First-principles data

crystal & symmetry & system & method & result \\
\hline
BaSr4O5 & C2/m & (010) surface, 5.5 Å film & PBEsol & E_vac − E_CBM 1.6 eV \\
CuAl2-type Ta2Ni & - & substitutional lithium impurity at the nickel site, 1/8 substitution & SevenNet-l3i5 (machine-learned potential) & substitutional energy 2.4 eV \\
BiAs3Se6 & P21/m, #11 & - & EV93 & electron effective mass 0.25 m_e \\
TiPt2Al4 intermetallic & R-3m, #166 & (0001) face, 13.8 Å slab & r2SCAN & surface energy per unit area 1.7 J m⁻² \\